Calculated properties

Calculations on a substitutional arsenic impurity at the selenium site (As_Se) (site 5 of 5) in Sn3SSe5 (P3m1) (1 in 20) with DFT-LDA (remark: doubtful) yield a total spin magnetic moment of the cell of 0.335 μB and a highest spin magnetic moment among all atomic sites of 0.139 μB.

Calculations on a neutral nitrogen vacancy (V_N) (next to 3 Ge) in ordered Ge1.5Si1.5N4 (R3) (28-atom cell) with DFT-LDA yield a total spin magnetic moment of the cell of 0.944 μB and a highest spin magnetic moment among all atomic sites of 0.199 μB.

With GGA-PBEsol, we obtain for Ag substituting for Zn in ZnCl2 (I-42d) (1 in 10) a total spin magnetic moment of the cell of 1 μB and a highest spin magnetic moment among all atomic sites of 0.344 μB.

With PW91, we obtain for a neutral zinc vacancy (V_Zn) (site 3 of 3) in MgZn5O6 (R3) (24-atom cell) (remark: doubtful: the moment doesn't fit the electron count, so bands are partly filled on this k-mesh) a total spin magnetic moment of the cell of 1.062 μB and a highest spin magnetic moment among all atomic sites of 0.236 μB.

With GGA-PBE, we obtain for a substitutional silicon impurity at the nitrogen site (Si_N) in Al3NO3 (R-3m) (1 in 4) (remark: doubtful) a total spin magnetic moment of the cell of 0.120 μB and a highest spin magnetic moment among all atomic sites of 0.024 μB.

Calculations on Si substituting for Sc in a sheet of ScTeCl (under +1% of biaxial strain in its plane, 14.3% Si) with GGA-PBEsol yield a total spin magnetic moment of the cell of 1 μB and a highest spin magnetic moment among all atomic sites of 0.210 μB.

Calculations on a neutral Mg vacancy in beta-MgCl2 (P-3m1) (under +1% of biaxial strain in the (0001) plane, 27-atom cell) with rVV10 yield a total spin magnetic moment of the cell of 2 μB and a highest spin magnetic moment among all atomic sites of 0.217 μB.

With GGA-PBEsol, we obtain for a neutral tin vacancy (V_Sn) in CdSnF6 (R-3) (under +1.2% of biaxial strain in the (0001) plane, 32-atom cell) (remark: doubtful) a total spin magnetic moment of the cell of 4 μB.

Calculations on a substitutional indium impurity at the silicon site (In_Si) (site 2 of 4) in Si6CGe5 (Pmm2) (1 in 12) with WC (remark: doubtful) yield a total spin magnetic moment of the cell of 0.000 μB and a highest spin magnetic moment among all atomic sites of 0.000 μB.

With PBEsol+U, we obtain for a substitutional scandium impurity at the hafnium site (Sc_Hf) (site 2 of 2) in ordered Hf0.75Zr0.25O2 (P-42m) (1 in 6) (remark: doubtful) a total spin magnetic moment of the cell of 0.036 μB and a highest spin magnetic moment among all atomic sites of 0.003 μB.

Calculations on a neutral tantalum vacancy (V_Ta) in M'-YTaO4 (24-atom cell) with GGA-PBEsol yield a total spin magnetic moment of the cell of 5 μB and a highest spin magnetic moment among all atomic sites of 0.647 μB.

Calculations on a neutral hydrogen vacancy (V_H) in CsCl-type CsH (Pm-3m) (32-atom cell) with GGA-PBE yield a total spin magnetic moment of the cell of 1 μB and a highest spin magnetic moment among all atomic sites of 0.008 μB.

Calculations on a neutral F interstitial in NiO (R-3m) (28-atom cell) with GGA-PBEsol yield a total spin magnetic moment of the cell of 1.002 μB and a highest spin magnetic moment among all atomic sites of 1.282 μB.

Calculations on a substitutional niobium impurity at the hafnium site (Nb_Hf) in hafnon (HfSiO4) (1 in 6) with revTPSS yield a total spin magnetic moment of the cell of 1 μB and a highest spin magnetic moment among all atomic sites of 0.878 μB.

Calculations on a substitutional tellurium impurity at the iodine site (Te_I) in KI (Immm) (under -2.25% of biaxial strain in the (110) plane, 25% Te) with RPBE+D3 yield a total spin magnetic moment of the cell of 1 μB and a highest spin magnetic moment among all atomic sites of 0.344 μB.

Calculations on Pb substituting for Al in Al4As3P (P-43m) (1 in 16) with GGA-PBEsol yield a total spin magnetic moment of the cell of 0.922 μB and a highest spin magnetic moment among all atomic sites of 0.092 μB.

With HSE06+D3(BJ)-ATM, we obtain for a neutral gallium-on-arsenic antisite (Ga_As) (site 1 of 5) in ordered Ga0.6Al0.4As (R3m) (40-atom cell) (remark: doubtful) a total spin magnetic moment of the cell of 0.500 μB and a highest spin magnetic moment among all atomic sites of 0.060 μB.

Calculations on a neutral aluminum vacancy (V_Al) (site 2 of 2) in LaAlO3 (Cmcm) (30-atom cell) with GGA-PBEsol yield a total spin magnetic moment of the cell of 3 μB and a highest spin magnetic moment among all atomic sites of 0.571 μB.

With r²SCAN, we obtain for a substitutional cadmium impurity at the gallium site (Cd_Ga) in GaF3 (R-3c) (1 in 8) a total spin magnetic moment of the cell of 1 μB and a highest spin magnetic moment among all atomic sites of 0.196 μB.

Calculations on a neutral boron vacancy (V_B) in BP (Imm2) (under -1.2% of biaxial strain in the (110) plane, 32-atom cell) with DFT-LDA (remark: doubtful: the moment doesn't fit the electron count, so bands are partly filled on this k-mesh) yield a total spin magnetic moment of the cell of 1.514 μB and a highest spin magnetic moment among all atomic sites of 0.141 μB.

With DFT-LDA, we obtain for a neutral barium vacancy (V_Ba) in Ba2PbSnO6 (C2/m) (30-atom cell) a total spin magnetic moment of the cell of 2 μB and a highest spin magnetic moment among all atomic sites of 0.149 μB.

With GGA-PBE, we obtain for a substitutional selenium impurity at the sulfur site (Se_S) in MnS (R-3m) (1 in 14) a total spin magnetic moment of the cell of 0.000 μB and a highest spin magnetic moment among all atomic sites of 3.965 μB.

Calculations on a substitutional nitrogen impurity at the oxygen site (N_O) (next to 2 Ge and 1 Si) in ordered Ge0.5Si0.5O2 (Cmmm) (under -1% of biaxial strain in the (001) plane ({001} on the underlying tetragonal axes), 12.5% N) with revPBE yield a total spin magnetic moment of the cell of 1 μB and a highest spin magnetic moment among all atomic sites of 0.558 μB.

Calculations on a neutral lithium vacancy (V_Li) in Li2MgMn3O8 (R-3m) (28-atom cell) with GGA-PBE yield a total spin magnetic moment of the cell of 17 μB and a highest spin magnetic moment among all atomic sites of 2.430 μB.

With DFT-LDA, we obtain for Co substituting for Si (next to 4 Ge) in SiGe (Amm2) (under -1.2% of biaxial strain in the (100) plane ({110} on the underlying cubic axes), 1 in 16) (remark: doubtful: the moment doesn't fit the electron count, so bands are partly filled on this k-mesh) a total spin magnetic moment of the cell of 0.613 μB and a highest spin magnetic moment among all atomic sites of 0.453 μB.

Calculations on Ni substituting for Al (site 2 of 3) in GaAl3B2P6 (Cm) (1 in 9) with DFT-LDA (remark: doubtful) yield a total spin magnetic moment of the cell of 0.356 μB and a highest spin magnetic moment among all atomic sites of 0.134 μB.

With PBE+D3(BJ), we obtain for a neutral sulfur-on-bismuth antisite (S_Bi) (next to 3 S) in sulphotsumoite (Bi3Te2S) (36-atom cell) (remark: doubtful) a total spin magnetic moment of the cell of 0.224 μB and a highest spin magnetic moment among all atomic sites of 0.019 μB.

With DFT-LDA, we obtain for a neutral silver vacancy (V_Ag) in AgCrS2 (R3m) (28-atom cell) a total spin magnetic moment of the cell of 20 μB and a highest spin magnetic moment among all atomic sites of 3.049 μB.

Calculations on a substitutional nitrogen impurity at the oxygen site (N_O) (next to 1 Ga and 3 In) in InGaO3 (Cm) (16.7% N) with RPBE yield a total spin magnetic moment of the cell of 1 μB and a highest spin magnetic moment among all atomic sites of 0.229 μB.

With PBE+D3, we obtain for a substitutional arsenic impurity at the selenium site (As_Se) (site 3 of 3) in In2Ga2SSe3 (P3m1) (8.33% As) (remark: doubtful) a total spin magnetic moment of the cell of 0.218 μB and a highest spin magnetic moment among all atomic sites of 0.088 μB.

Calculations on a neutral Mo-on-Te antisite in 2H-MoTe2 (P63/mmc) (under +1% of biaxial strain in the (0001) plane, 24-atom cell) with r2SCAN+rVV10 (remark: doubtful) yield a total spin magnetic moment of the cell of 0.222 μB and a highest spin magnetic moment among all atomic sites of 0.183 μB.

Calculations on a neutral scandium vacancy (V_Sc) (site 1 of 3) in Sc3BiO6 (R3) (40-atom cell) with PW91 yield a total spin magnetic moment of the cell of 0.952 μB and a highest spin magnetic moment among all atomic sites of 0.072 μB.